DFT results

r²SCAN gives Cu2HgSnSe2S2 (space group C2) a density ρ of 6.05 g/cm³, an energy relative to competing phases of 20 meV/atom and an E_coh of 3.17 eV/atom.
r²SCAN predicts that Fe4Al (space group I4/m) has a density ρ of 6.83 g/cm³, an energy relative to competing phases of 68 meV/atom, an E_coh of 4.54 eV/atom and a density of states at the Fermi level of 0.64 per eV per atom.
r2SCAN+rVV10 gives CaSTeZn (space group R3m) a density ρ of 3.69 g/cm³, an energy relative to competing phases of 211 meV/atom and an E_coh of 3.67 eV/atom.
GGA-PBEsol gives LaCo2Ga9 (space group P6/mmm) a density ρ of 7.37 g/cm³, an energy relative to competing phases of 37 meV/atom and a density of states at the Fermi level of 0.35 per eV per atom.
HSE predicts that Nd2(SO4)3 (space group C2/c) has a density ρ of 3.97 g/cm³ and an energy relative to competing phases of -261 meV/atom. Experiment gives Nd2(SO4)3 (C2/c) a density of 4.07 g/cm³ (monoclinic, single crystal, X-ray density, X-ray diffraction).
r²SCAN predicts that Sc6FeTe2 (space group P-62m) (no spin) has a density ρ of 4.95 g/cm³, an E_coh of 4.32 eV/atom and a density of states at the Fermi level of 0.97 per eV per atom.
r²SCAN predicts that Fe7Ga (space group I4/mmm) has a density ρ of 8.05 g/cm³, an energy relative to competing phases of 3 meV/atom, an E_coh of 4.50 eV/atom and a density of states at the Fermi level of 0.53 per eV per atom.
r2SCAN+rVV10 predicts that KCuTe (space group P63/mmc) has a density ρ of 4.56 g/cm³, an energy relative to competing phases of 2 meV/atom and an E_coh of 3.21 eV/atom.
r2SCAN+rVV10 gives LuYO2(O2) (space group Cm) a density ρ of 7.33 g/cm³, an energy relative to competing phases of 7 meV/atom and an E_coh of 6.67 eV/atom.
rev-vdW-DF2 predicts that Br2SSc2 (space group R-3m) has a density ρ of 4.15 g/cm³, an energy relative to competing phases of -41 meV/atom and a density of states at the Fermi level of 0.40 per eV per atom.
r²SCAN gives HfNZr (space group Pmn21) a density ρ of 9.98 g/cm³, an energy relative to competing phases of 3 meV/atom, an E_coh of 7.01 eV/atom and a density of states at the Fermi level of 0.41 per eV per atom.
r²SCAN predicts that Co8N (space group Fm-3m) has a density ρ of 8.75 g/cm³, an energy relative to competing phases of 86 meV/atom, an E_coh of 4.65 eV/atom and a density of states at the Fermi level of 0.77 per eV per atom.
r²SCAN gives As2BaOTi2 (space group P4/mmm) a density ρ of 5.48 g/cm³, an energy relative to competing phases of -36 meV/atom, an E_coh of 5.14 eV/atom and a density of states at the Fermi level of 0.12 per eV per atom.
r²SCAN predicts that Fe2Ni9Sb (space group P-3m1) has a density ρ of 9.19 g/cm³, an energy relative to competing phases of 44 meV/atom, an E_coh of 4.57 eV/atom and a density of states at the Fermi level of 0.68 per eV per atom.
r²SCAN gives Hf3SnO8 (space group P1) a density ρ of 9.29 g/cm³, an energy relative to competing phases of 34 meV/atom and an E_coh of 7.04 eV/atom.
r²SCAN gives Mg3ZnN (space group Pm-3m) a density ρ of 3.30 g/cm³, an energy relative to competing phases of 132 meV/atom, an E_coh of 2.66 eV/atom and a density of states at the Fermi level of 0.32 per eV per atom.
vdW-DF3-opt2 gives IrTe2 (space group P-3m1) a density ρ of 10.13 g/cm³, an energy relative to competing phases of 25 meV/atom and a density of states at the Fermi level of 0.60 per eV per atom. When IrTe2 (P-3m1) is measured, the density is 10.3 g/cm³ (X-ray density).
r²SCAN gives B2 ZrCo (space group Pm-3m) a density ρ of 7.54 g/cm³, an energy relative to competing phases of -128 meV/atom, an E_coh of 5.53 eV/atom and a density of states at the Fermi level of 0.52 per eV per atom. In experiments on ZrCo (Pm-3m), the density is 7.7 g/cm³.
r²SCAN predicts that PdTi2V (space group Fm-3m) has a density ρ of 6.81 g/cm³, an energy relative to competing phases of 89 meV/atom, an E_coh of 4.80 eV/atom and a density of states at the Fermi level of 0.90 per eV per atom.
r2SCAN+rVV10 predicts that InSb3Te6 (space group P21/m) has a density ρ of 6.06 g/cm³, an energy relative to competing phases of 72 meV/atom and an E_coh of 2.73 eV/atom.
r²SCAN predicts that SnY3 (space group P42/n) has a density ρ of 5.23 g/cm³, an energy relative to competing phases of 44 meV/atom, an E_coh of 4.44 eV/atom and a density of states at the Fermi level of 0.78 per eV per atom.
r²SCAN predicts that DyO3Y (space group C2) has a density ρ of 6.67 g/cm³ and an energy relative to competing phases of 0 meV/atom.
r2SCAN+rVV10 predicts that Au5Ba (space group P6/mmm) has a density ρ of 14.26 g/cm³, an energy relative to competing phases of -39 meV/atom, an E_coh of 4.01 eV/atom and a density of states at the Fermi level of 0.479 per eV per atom.
r²SCAN gives BaGa4O7 (space group Pnma) a density ρ of 5.19 g/cm³, an energy relative to competing phases of 43 meV/atom and an E_coh of 5.05 eV/atom.